Calculated properties

crystal	space group	theory	remark	magnetic moment [μB/atom]
tetragonal Tm₅NiAl₂	#140	r2SCAN	4f moments left out; the magnetic order is undecided	0.12